PET-OMAD-S (machine-learned potential) gives the (11-20) face of VNiF [R3m] (5.2 Å film) a surface energy of 1.49 J/m². GGA-PBEsol gives the (1 0 0) face of β-NaFeO2-type zinc germanium nitride (13.6 Å film) a surface energy of 1.76 J/m². GGA-PBEsol predicts that the (1 0 0) face of ordered CrP0.5As0.5 [Pmn2_1] (6.2 Å film) (remark: doubtful) has a surface energy of 2.15 J/m². GGA-PBE gives the (11-20) surface of PtCuAl3 [P3m1] (4.2 Å film) a surface energy of 1.21 J/m². RPBE gives the (1 1 1) face of lithium arsenide [Pm-3m] (4.5 Å film) (remark: doubtful: it includes the strain energy of another functional's geometry) a surface energy of 0.30 J/m². GGA-PBE predicts that the (100) surface of ScInGaN3 [P21/m] (16.7 Å film) has a surface energy of 2.30 J/m². GGA-PBE gives the (10-10) surface of VMoN2 [P-3m1] (7.2 Å film) (remark: doubtful: it includes the strain energy of another functional's geometry) a surface energy of 2.10 J/m². PW91 gives the (0001) face of C40 niobium disilicide (6.6 Å film) (remark: doubtful: it includes the strain energy of another functional's geometry) a surface energy of 2.16 J/m². PBE+D3 predicts that the (1 1 0) face of ordered Sn0.5Si0.5O2 [C222_1] (15.3 Å film) (remark: doubtful: it includes the strain energy of another functional's geometry) has a surface energy of 0.72 J/m². GGA-PBEsol gives the (0 1 0) face of TaVF [Cm] (7.6 Å film) (remark: doubtful: it includes the strain energy of another functional's geometry) a surface energy of 1.88 J/m². r²SCAN predicts that the (0 0 1) face of Sr2CuO4 [I4/mmm] (6.1 Å film) has a surface energy of 0.62 J/m². GGA-PBEsol gives the (1 1 0) face of RuNiGe2 [P4/mmm] (8.6 Å film) a surface energy of 0.96 J/m². revPBE predicts that the (110) surface of zinc-blende GaP [F-43m] (11.7 Å film) (remark: doubtful: it includes the strain energy of another functional's geometry) has a surface energy of 0.65 J/m². As measured, it has a surface energy of 1.9 J/m² (zinc-blende, (110) face). vdW-DF-C09 gives the (100) surface of In2O3 [Pbcn] (11.9 Å film) (remark: doubtful: it includes the strain energy of another functional's geometry) a surface energy of 1.46 J/m². GGA-PBE predicts that the (111) surface of Mg3Lu [Pm-3m] (13.0 Å film) (remark: doubtful: it includes the strain energy of another functional's geometry) has a surface energy of 0.86 J/m². SCAN predicts that the (11-20) face of GaAl2Sb3 [P3m1] (6.5 Å film) (remark: doubtful: it includes the strain energy of another functional's geometry) has a surface energy of 0.67 J/m². GGA-PBEsol predicts that the (10-10) face of palladium silicide [P-62m] (16.8 Å film) has a surface energy of 1.72 J/m². SCAN predicts that the (11-20) face of ordered CdS0.2Te0.8 [R3m] (4.6 Å film) (remark: doubtful: it includes the strain energy of another functional's geometry) has a surface energy of 0.22 J/m². PBE+D3 predicts that the (10-10) face of Mg3Zn2CdO6 [P31m] (10.0 Å film) (remark: doubtful: it includes the strain energy of another functional's geometry) has a surface energy of 1.45 J/m². WC gives the (0 0 1) face of ordered W0.6Mo0.4Si2 [Fmmm] (11.3 Å film) a surface energy of 2.46 J/m². WC predicts that the (0001) face of α-bismuth (3.9 Å film) (remark: doubtful: it includes the strain energy of another functional's geometry) has a surface energy of 0.28 J/m². When Bi (phase not stated) is measured, the mean surface energy is 0.5 J/m² (513 K). GGA-PBEsol gives the (1 1 0) face of HfTa2C3 [I4/mmm] (9.0 Å film) a surface energy of 1.75 J/m². GGA-PBE gives the (100) surface of Rh2Co4Ni [Imm2] (6.5 Å film) a surface energy of 2.22 J/m². r2SCAN+D3(BJ) predicts that the (0 1 0) face of ordered Sb2Se1.5Te1.5 [C2/m] (8.3 Å film) (remark: doubtful: it includes the strain energy of another functional's geometry) has a surface energy of 0.34 J/m².